- Ru (space group Fm-3m), Ti on Ru's site at the coherent twin boundary on (111): RPBE on r2SCAN geometries (remark: not checked against measurements) ΔE_seg (site adjacent to the fault plane, nearest position, negative = segregation favored) 0.012 eV, segregation energy at the lowest-energy site near the fault (negative = bound) -0.070 eV
- GaAs (space group F-43m), As vacancy at the coherent twin boundary on (111), rotation twin, q = +1: PBEsol on rescaled r2SCAN geometries (VASP) (remark: not checked against measurements; uncertain by about 0.005 eV from the potential step across the fault) dopant segregation energy at the site closest to the fault plane, taken from the side of the polar fault with the lower dopant energy, negative values meaning segregation is favored -0.047 eV, minimum segregation energy over sites near the planar fault, for the side of the polar fault on which the defect has the lower energy, negative if bound to the fault -0.052 eV
- GaN (space group P63mc), interstitial H at the inversion domain boundary of the type IDB* on (10-10), charge state +1: PBEsol on r2SCAN geometries (remark: not checked against measurements) ΔE_seg, most favourable site in the fault, negative values favouring segregation -0.546 eV
- InN (space group P63mc), Se on N's site at the inversion domain boundary of the type IDB* on (10-10), charge state +1: r2SCAN (remark: not checked against measurements) ΔE_seg (site adjacent to the fault plane, nearest position, negative = segregation favored) -0.002 eV, segregation energy at the lowest-energy site near the fault (negative = bound) -0.056 eV
- ScAl3 (space group Pm-3m), Ge on Al's site at the superlattice intrinsic stacking fault on (111), rigid-body shift (1/3)[-1-12]: r2SCAN (remark: not checked against measurements) ΔE_seg (site adjacent to the fault plane, nearest position, negative = segregation favored) -0.068 eV, change in fault energy per 1% of sites, estimated for a dilute random solid solution -1.4 mJ/m²
- Si (space group Fd-3m), Al on Si's site at the coherent twin boundary on (111), charge state 0, with its electron or hole retained, as under heavy doping: r2SCAN (VASP) (remark: not checked against measurements) ΔE_seg (site adjacent to the fault plane, nearest position, negative = segregation favored) -0.063 eV
- Os (space group P63/mmc), Mo on Os's site at the I2 stacking fault on (0001): RPBE on r2SCAN geometries (remark: not checked against measurements; the reference site may not be converged) ΔE_seg (site adjacent to the fault plane, nearest position, negative = segregation favored) -0.024 eV
- ZnSe (space group F-43m), Se vacancy at the intrinsic stacking fault on (111), charge 0: PBEsol on r2SCAN geometries (remark: not checked against measurements) ΔE_seg (site adjacent to the fault plane, nearest position, negative = segregation favored) -0.004 eV, segregation energy at the lowest-energy site near the fault (negative = bound) -0.087 eV
- Cu (space group Fm-3m), Mn on Cu's site at the extrinsic stacking fault on (111): r2SCAN (remark: not checked against measurements) ΔE_seg (site adjacent to the fault plane, nearest position, negative = segregation favored) -0.019 eV
- Nb (space group Im-3m), V on Nb's site at the top of the slip by 1/2[1-11] on (110): PBEsol on r2SCAN geometries (remark: not checked against measurements; this method finds another magnetic state) ΔE_seg (site adjacent to the fault plane, nearest position, negative = segregation favored) -0.024 eV, segregation energy at the lowest-energy site near the fault (negative = bound) -0.021 eV
- C in place of one Al atom 2.1 Å below the Al/Ni-terminated NiAl(110) surface, C relaxes off the site: r2SCAN+rVV10 on rescaled rev-vdW-DF2 geometries (remark: the same calculation in rev-vdW-DF2 missed its lab check on pure metals; metastable, as a structure with a displaced host atom lies lower; reference state: metastable, as a structure with a displaced host atom lies lower) E_segr from a like site at 4.2 Å depth to this site (negative if exothermic) -0.73 eV
- InAs (space group F-43m), interstitial He at the intrinsic stacking fault on (111), charge 0: r2SCAN (VASP) (remark: not checked against measurements) ΔE_seg, most favourable site in the fault, negative values favouring segregation -0.148 eV